Q: What does r2SCAN+rVV10 give for HfS2 in P63mc?
A: The density is 5.93 g cm⁻³, the formation energy ΔEcp relative to the most competing phases is -83 meV per atom and the energy of cohesion is 6.08 eV per atom.
When HfS2 (hexagonal, P-3m1) is measured, the density is 6.03 g/cm³ (theoretical density).

Task: estimate the r²SCAN result for YbB2C2 in Pbcn.
Answer: density 6.63 g cm⁻³, formation energy ΔEcp relative to the most competing phases 108 meV per atom and energy of cohesion 6.33 eV per atom

Q: What does r²SCAN give for Ac2Th2O6Te in Cmcm?
A: The density is 8.94 g cm⁻³, the formation energy ΔEcp relative to the most competing phases is 92 meV per atom and the energy of cohesion is 7.17 eV per atom.

Task: estimate the r²SCAN result for CsSrF3 in Pm-3m.
Answer: density 4.26 g cm⁻³, formation energy ΔEcp relative to the most competing phases 18 meV per atom and energy of cohesion 4.69 eV per atom

Task: estimate the r2SCAN+rVV10 result for Ca2Tl9N in P-3m1.
Answer: density 10.02 g cm⁻³, formation energy ΔEcp relative to the most competing phases 22 meV per atom, energy of cohesion 2.80 eV per atom and N(EF) 0.41 per eV per atom

Task: estimate the r²SCAN result for LiSrBr3 in P63/mmc.
Answer: density 3.44 g cm⁻³, formation energy ΔEcp relative to the most competing phases 65 meV per atom and energy of cohesion 3.56 eV per atom

Q: What does r2SCAN+rVV10 give for TlAuTe2 in C2/m?
A: The density is 8.53 g cm⁻³, the formation energy ΔEcp relative to the most competing phases is 50 meV per atom, the energy of cohesion is 2.92 eV per atom and the N(EF) is 0.25 per eV per atom.

Task: estimate the r²SCAN result for SnB5O7F3 in Cmc21.
Answer: density 3.24 g cm⁻³, formation energy ΔEcp relative to the most competing phases -5 meV per atom and energy of cohesion 6.12 eV per atom